Computed values

[PBEsol (partly with r2SCAN force constants) + T-matrix and Boltzmann transport] IGZO in R3m, aluminum interstitial (Alᵢ), ordered model, charge +3, no free-carrier scattering, 1e20 defects/cm³ (remark: the same calculation in r2SCAN missed its lab check on dopants that give free carriers; the defect's scattering is probably a little low; the real, disordered material conducts heat much less well): average inverse phonon lifetime due to defects at 0.5 THz = 0.14 ns⁻¹, average inverse phonon lifetime due to defects at 1 THz = 2.9 ns⁻¹, average inverse phonon lifetime due to defects at 1.5 THz = 75 ns⁻¹, average inverse phonon lifetime due to defects at 2 THz = 120 ns⁻¹, average inverse phonon lifetime due to defects at 3 THz = 130 ns⁻¹, average inverse phonon lifetime due to defects at 4 THz = 130 ns⁻¹